Calculated properties

| Compound | Symmetry | Case | Functional | Remark | Calculated band gap [eV] |
|---|---|---|---|---|---|
| (110) MgScGa surface | F-43m | slab thickness = 9.0 Å | GW (G₀W₀@r2SCAN) | - | 0.67 |
| (100) La2TaN3O surface | Immm | slab thickness = 7.9 Å | DFT-r2SCAN | - | 1.39 |
| CuBiO3 | P21/c | - | PBEsol+U | - | 0.58 |
| (101) Sc2Rh4Pt2B surface | I4/mmm | slab thickness = 18.4 Å | HISS | - | 0.00 |
| (110) SrGeF6 surface | Fm-3m | slab thickness = 14.9 Å | HISS | - | 8.12 |
| Ag3Cu | - | (0001) film, about 9 Å thick, with Zn for the outermost Ag | DFT-HSE06 | - | 0.00 |
| (110) SrMoF6 surface | Fm-3m | slab thickness = 9.2 Å | DFT-r2SCAN | doubtful: the gap is so narrow that the bands may be crossed or inverted | 0.06 |
| Co2AgAl | P3m1 | (11-20) surface, 4.0 Å film | DFT-HSE06 | - | 0.00 |
| MgHfPtZn | F-43m | - | DFT (LDA) | - | 0.00 |
| Tl5BiTe4 | - | (110) film, about 9 Å thick (on the ordered crystal's own axes), with Rb for the outermost Tl | DFT-HSE06 | - | 1.39 |
| (100) Co2PtPd surface | P4/nmm | slab thickness = 4.0 Å | DFT-HSE06 | - | 0.00 |
| TaTe4Cl | C2/c | - | HSE06+D3(BJ) | - | 0.58 |
| Cs4Ca4AsPSb2 | I4mm | - | DFT-HSE06 | - | 2.21 |
| (101) NbFe4Pt5 surface | P4/mmm | slab thickness = 10.8 Å | MGGAC | - | 0.00 |
| orthorhombic EuF3 | - | - | DFT-HSE06 | - | 5.01 |
| (010) Ca2MgSbBi surface | Cmc21 | slab thickness = 8.7 Å | DFT-HSE06 | - | 0.97 |